Simulation summary

a-HfO2 slab with 6.7 surface OH per nm², reaction O-H* + HfCp2Cl2 → O-Hf(C5H5)Cl2* + CpH (HfCp2Cl2 = dichlorobis(cyclopentadienyl)hafnium) at a full inhibitor layer of acetylacetone (enol) (bound by Hacac + OH* → C5H7O2* + H2O; 3.3 per nm²), slab cell with a surface area of 1.19 nm² by r²SCAN+rVV10 (remark: not checked against measurements; from a constrained structure, not a true saddle; one patch of a glass that a learned potential made) → apparent activation energy relative to the separated reactants 3.25 eV, surface reaction barrier starting from the adsorbed state 3.93 eV, ΔE_TS, inhibited minus uninhibited surface, each at its best site 3.96 eV
splitting of Al(CH3)2Cl* into Al(CH3)Cl* and CH3* on the aluminum-terminated (001) face of theta-CuAl2 already bearing 2.2 acetylacetonate groups per square nanometer, 1.83 nm² cell, acac: acetylacetonate by rev-vdW-DF2 (remark: this method missed its lab check on clean surfaces' barriers; the surface itself rearranges; the layer has a lower arrangement that the search missed) → energy barrier for the surface reaction from the adsorbed initial state 0.82 eV
a-Al2O3 slab with 7.2 surface OH per nm², reaction Mo(cht)(CO)3 → Mo(cht)(CO)2* + CO (Mo(cht)(CO)3 = tricarbonyl(cycloheptatriene)molybdenum) at a full inhibitor layer of acetylacetone (enol) (bound by Hacac + OH* → C5H7O2* + H2O; 3.6 per nm²), less one molecule per cell,, slab cell with a surface area of 1.11 nm² by HSE06-D3(BJ)//r²SCAN+rVV10 (remark: not checked against measurements; a lower path may exist; an unconfirmed saddle; one patch of a glass that a learned potential made; the slab has a lower form) → apparent activation energy relative to the separated reactants 2.19 eV, surface reaction barrier starting from the adsorbed state 2.92 eV, ΔE_TS, inhibited minus uninhibited surface, each at its best site 1.92 eV
yttrium aluminum garnet (Y3Al5O12), zirconium substituting for aluminum (Zr(Al)), 16a site, CN = 6 (O), d_avg = 1.92 Å by HSE06 → d_min(Zr–O), q = +1 2.06 angstrom, Zr dopant offset from the lattice site at q = +1 0.00 angstrom, d_min(Zr–O), q = 0 2.05 angstrom, Zr dopant offset from the lattice site at q = 0 0.10 angstrom, d_min(Zr–O), q = -1 2.04 angstrom, Zr dopant offset from the lattice site at q = -1 0.20 angstrom